isolated slab with 6 metal-atom layers built from bulk P21/c Hf0.5Zr0.5O2 in the (-111) orientation, Hf and Zr in alternate planes, bare, doped with 2 In for Hf and 1 O vacancy per 44 Å² cell, dopants in the middle layers / r2SCAN+rVV10 (remark: not checked against measurements) / E_sol per In (bixbyite In2O3 → monoclinic HfO2) 1.047 eV per In / absolute change on doping in the vacuum-level difference between the two faces 0.13 eV
freestanding (10-10)-oriented film of wurtzite GaN (P63mc, 6 cation layers thick), 2×1 cell, bare, doped with 1 In for Ga per 33 Å² cell, dopants in the middle layers / LDA on r2SCAN+rVV10 geometries (remark: not checked against measurements) / solution energy (taking up wurtzite InN and giving off wurtzite GaN) 0.243 eV per In / absolute change on doping in the vacuum-level difference between the two faces 0.09 eV